Calculated properties

crystal & space group & case & functional & remark & formation enthalpy [eV] \\
\hline
Ta3S2 & I4/mmm & neutral C interstitial, 25-atom cell, from the pure elements & rVV10 & - & 1.54 \\
Ag2SnSe3 & Cm & neutral Vac_Se center (next to 3 Ag and 1 Sn), 36-atom cell, chemical potentials of the pure elements & PET-MAD-S 1.6 (machine-learned potential) & - & 1.11 \\
TiCrAl6 & P4/mmm & neutral Vac_Al center (next to 8 Al and 4 Ti), 32-atom cell, chemical potentials of the pure elements & PET-OMat-S (machine-learned potential) & - & 1.79 \\
TaNbW2 & Fm-3m & neutral Ta vacancy, 32-atom cell, from the pure elements & HSE & doubtful: it includes the strain energy of another functional's geometry & 5.49 \\
GaGe2Sb & I-42d & neutral Ga_Sb center, 32-atom cell, chemical potentials of the pure elements & r²SCAN & - & 0.30 \\
Au4In4Sn3Sb & P1 & neutral Au vacancy (next to 5 In and 3 Sn), 36-atom cell, from the pure elements & r²SCAN+SOC & doubtful: it includes the strain energy of another functional's geometry & 1.06 \\
Rh5Sn7 & I4mm & neutral Vac_Rh center (10-fold site), 36-atom host supercell, Sn-rich regime & GGA-PBEsol & - & 0.38 \\
ordered SrMgSi0.5Ge0.5 & P4mm & neutral Mg_Ge center, 24-atom cell, chemical potentials of the pure elements & GGA-PBEsol & - & 2.46 \\
ordered Ge0.625Si0.375 & Amm2 & neutral Si_i center, 48-atom host supercell, Ge-rich regime & LDA & doubtful: it includes the strain energy of another functional's geometry & 3.21 \\
ordered PtS0.25Se0.5Te1.25 & P3m1 & neutral Vac_Pt center (site 2 of 4), 36-atom cell, chemical potentials of the pure elements & LDA & doubtful: it includes the strain energy of another functional's geometry & 1.89 \\
ordered SrCu2As0.5Sb1.5 & P-4m2 & neutral Vac_Sr center, 30-atom cell, chemical potentials of the pure elements & vdW-DF-cx & doubtful: it includes the strain energy of another functional's geometry & 4.22 \\
LiScPb2O6 & R3 & neutral O_i center, 40-atom cell, chemical potentials of the pure elements & r²SCAN & - & 1.38 \\
Ca3ZnAl3Ge2 & P-62m & neutral Al_Ge center, 27-atom cell, chemical potentials of the pure elements & HSE & doubtful: it includes the strain energy of another functional's geometry & 0.98 \\
HfSn3S7Se & R3m & neutral Vac_S center (site 2 of 3), 24-atom cell, chemical potentials of the pure elements & r²SCAN+D3(BJ)+SOC & doubtful: it includes the strain energy of another functional's geometry & 1.83 \\
Hf5In3 & P63/mcm & neutral Hf_i center, 32-atom host supercell, In-rich regime & TM & doubtful: it includes the strain energy of another functional's geometry & 2.17 \\
LiBaBi & P4/nmm & neutral Vac_Bi center, 24-atom cell, chemical potentials of the pure elements & GAM & doubtful & 2.54 \\
YSc2AlC & P4/mmm & neutral Vac_Y center, 30-atom cell, chemical potentials of the pure elements & BEEF-vdW & doubtful: it includes the strain energy of another functional's geometry & 4.44 \\
BaAlSnH & P3m1 & neutral Vac_Ba center, 36-atom cell, chemical potentials of the pure elements & LDA & doubtful: it includes the strain energy of another functional's geometry & 4.67 \\
Ti2As & P31m & neutral Vac_Ti center (12-fold site), 54-atom host supercell, As-rich regime & r²SCAN & - & -1.02 \\
Ga7As4Sb3 & Cm & neutral Sb vacancy (site 3 of 3), 28-atom cell, from the pure elements & HSE & doubtful: it includes the strain energy of another functional's geometry & 3.13 \\
MgGa2SnN4 & Pm & neutral Vac_Mg center, 32-atom cell, chemical potentials of the pure elements & AM05 & doubtful: it includes the strain energy of another functional's geometry & 6.53 \\
ordered Cd0.4Zn0.6Te & Cm & neutral H_i center, 30-atom cell, chemical potentials of the pure elements & HSE & - & 2.17 \\
Mg5Y6Bi & Immm & neutral Vac_Y center (next to 2 Bi, 6 Mg and 6 Y), 24-atom cell, chemical potentials of the pure elements & HSE & doubtful: it includes the strain energy of another functional's geometry & 1.52 \\
BaZn2Al & R-3m & neutral Al vacancy, 32-atom cell, from the pure elements & GGA-PBEsol & - & 0.99 \\